DFT results

Cu₂InNi₂Sn in #187 | PET-OMat-S (machine-learned potential) | elastic constant C44 19.41 GPa | polycrystalline Poisson's ratio ν (Hill average) 0.412
Lu₂NbO₈V in #119 | MACE-MPA-0 (machine-learned potential) | elastic constant C44 21.65 GPa | polycrystalline Poisson's ratio ν (Hill average) 0.374 | polycrystalline longitudinal sound velocity 5.631 km/s | shear sound speed (polycrystalline) 2.522 km/s | Debye temperature from elastic wave velocities 353.4 K
LiNaO₄W in #82 | PET-OMat-S (machine-learned potential) | elastic constant C44 14.27 GPa | polycrystalline Poisson's ratio ν (Hill average) 0.347 | polycrystalline longitudinal sound velocity 3.237 km/s | shear sound speed (polycrystalline) 1.568 km/s | Debye temperature from elastic wave velocities 204.0 K
Ag₃CoSn₄ in #164 | MACE-MPA-0 (machine-learned potential) | elastic constant C44 27.05 GPa | polycrystalline Poisson's ratio ν (Hill average) 0.367 | polycrystalline longitudinal sound velocity 3.258 km/s | shear sound speed (polycrystalline) 1.494 km/s | Debye temperature from elastic wave velocities 178.9 K
ordered Hg₀.₂₅Zn₀.₇₅S₀.₅Se₀.₅ in #160 | Stillinger-Weber (force field) | elastic constant C44 26.09 GPa | polycrystalline Poisson's ratio ν (Hill average) 0.339 | polycrystalline longitudinal sound velocity 4.378 km/s | shear sound speed (polycrystalline) 2.159 km/s | Debye temperature from elastic wave velocities 255.9 K
GaPtSc₂ in #123, using the Sc₂CoGa cell parameters | MACE-MPA-0 (machine-learned potential) | elastic constant C44 76.92 GPa | polycrystalline Poisson's ratio ν (Hill average) 0.370 | polycrystalline longitudinal sound velocity 4.860 km/s | shear sound speed (polycrystalline) 2.205 km/s | Debye temperature from elastic wave velocities 287.8 K
TiCu4 in I4/m | PET-OMat-S (machine-learned potential) | elastic constant C44 76.57 GPa | polycrystalline Poisson's ratio ν (Hill average) 0.343 | polycrystalline longitudinal sound velocity 5.028 km/s | shear sound speed (polycrystalline) 2.456 km/s | Debye temperature from elastic wave velocities 352.4 K
Hg₇Se₅Te₂ in #160 | Stillinger-Weber (force field) | elastic constant C44 15.51 GPa | polycrystalline Poisson's ratio ν (Hill average) 0.344 | polycrystalline longitudinal sound velocity 2.919 km/s | shear sound speed (polycrystalline) 1.424 km/s | Debye temperature from elastic wave velocities 153.9 K
Co₉FeNi₂ in #156 | EAM (force field) | elastic constant C44 58.46 GPa | polycrystalline Poisson's ratio ν (Hill average) 0.339 | polycrystalline longitudinal sound velocity 5.469 km/s | shear sound speed (polycrystalline) 2.699 km/s | Debye temperature from elastic wave velocities 404.1 K
PbSnTe₂ in #123 | LDA | elastic constant C44 16.76 GPa | polycrystalline Poisson's ratio ν (Hill average) 0.243 | polycrystalline longitudinal sound velocity 3.479 km/s | shear sound speed (polycrystalline) 2.027 km/s | Debye temperature from elastic wave velocities 211.1 K; vs measured: Pb0.50Sn0.50Te (alloy, NaCl type, Fm-3m): Debye temperature = 181.7 K (6.8e+19 carriers per cm³, from elastic constants)
MgOPPr in #166 | MACE-MPA-0 (machine-learned potential) | elastic constant C44 57.19 GPa | polycrystalline Poisson's ratio ν (Hill average) 0.278 | polycrystalline longitudinal sound velocity 5.848 km/s | shear sound speed (polycrystalline) 3.243 km/s | Debye temperature from elastic wave velocities 400.4 K
ordered Na₀.₅Li₀.₅VS₂ in #164, using the NaLiTa₂S₄ cell parameters | PET-OMAD-S (machine-learned potential) | elastic constant C44 30.22 GPa | polycrystalline Poisson's ratio ν (Hill average) 0.196 | polycrystalline longitudinal sound velocity 5.844 km/s | shear sound speed (polycrystalline) 3.592 km/s | Debye temperature from elastic wave velocities 465.2 K
WSn2O6 in P42/mnm | PET-OMat-S (machine-learned potential) | elastic constant C44 69.21 GPa | polycrystalline Poisson's ratio ν (Hill average) 0.312 | polycrystalline longitudinal sound velocity 6.193 km/s | shear sound speed (polycrystalline) 3.236 km/s | Debye temperature from elastic wave velocities 464.1 K
Cd4Zn2S3Te3 in P3m1 | SOGGA | elastic constant C44 14.11 GPa | polycrystalline Poisson's ratio ν (Hill average) 0.354 | polycrystalline longitudinal sound velocity 3.787 km/s | shear sound speed (polycrystalline) 1.801 km/s | Debye temperature from elastic wave velocities 201.2 K
CuPdSrZn in #160 | PET-OMat-S (machine-learned potential) | elastic constant C44 11.77 GPa | polycrystalline Poisson's ratio ν (Hill average) 0.314 | polycrystalline longitudinal sound velocity 3.493 km/s | shear sound speed (polycrystalline) 1.818 km/s | Debye temperature from elastic wave velocities 216.0 K
BaSe₃Ti in #156 | SevenNet-l3i5 (machine-learned potential) | elastic constant C44 22.61 GPa | polycrystalline Poisson's ratio ν (Hill average) 0.406 | polycrystalline longitudinal sound velocity 3.462 km/s | shear sound speed (polycrystalline) 1.374 km/s | Debye temperature from elastic wave velocities 153.5 K
YbAu3B2 in P6/mmm | PBEsol | elastic constant C44 64.67 GPa | polycrystalline Poisson's ratio ν (Hill average) 0.352 | polycrystalline longitudinal sound velocity 3.896 km/s | shear sound speed (polycrystalline) 1.862 km/s | Debye temperature from elastic wave velocities 252.9 K
MnMo7 in P4/mmm | PET-OMat-S (machine-learned potential) | elastic constant C44 88.23 GPa | polycrystalline Poisson's ratio ν (Hill average) 0.302 | polycrystalline longitudinal sound velocity 5.983 km/s | shear sound speed (polycrystalline) 3.187 km/s | Debye temperature from elastic wave velocities 427.8 K
gamma-H₄IN | PET-OMAD-S+D3(BJ) (machine-learned potential) | elastic constant C44 11.56 GPa | polycrystalline Poisson's ratio ν (Hill average) 0.178
Ag₂BaSe₄Tl in #121 | PET-OMAD-S (machine-learned potential) | elastic constant C44 12.86 GPa | polycrystalline Poisson's ratio ν (Hill average) 0.335 | polycrystalline longitudinal sound velocity 3.131 km/s | shear sound speed (polycrystalline) 1.561 km/s | Debye temperature from elastic wave velocities 174.3 K
AlW7 in P4/mmm | GFN1-xTB (tight binding) | elastic constant C44 153.3 GPa | polycrystalline Poisson's ratio ν (Hill average) 0.315 | polycrystalline longitudinal sound velocity 4.924 km/s | shear sound speed (polycrystalline) 2.559 km/s | Debye temperature from elastic wave velocities 334.4 K
Co₄NiRhRu₂ in #123 | r2SCAN (remark: doubtful) | elastic constant C44 142.2 GPa | atomic orbital magnetic moment (most magnetic element) 0.095 μ_B | polycrystalline Poisson's ratio ν (Hill average) 0.321 | polycrystalline longitudinal sound velocity 5.574 km/s | shear sound speed (polycrystalline) 2.861 km/s | Debye temperature from elastic wave velocities 413.1 K
Ti3V3CN5 in P3m1 | MACE-MPA-0 (machine-learned potential) | elastic constant C44 168.3 GPa | polycrystalline Poisson's ratio ν (Hill average) 0.282 | polycrystalline longitudinal sound velocity 8.932 km/s | shear sound speed (polycrystalline) 4.919 km/s | Debye temperature from elastic wave velocities 779.4 K
BiO₄Y in #141 | MACE-MPA-0 (machine-learned potential) (remark: doubtful: the cell is unstable against strain in DFT) | elastic constant C44 34.39 GPa | polycrystalline Poisson's ratio ν (Hill average) 0.362 | polycrystalline longitudinal sound velocity 4.718 km/s | shear sound speed (polycrystalline) 2.191 km/s | Debye temperature from elastic wave velocities 290.2 K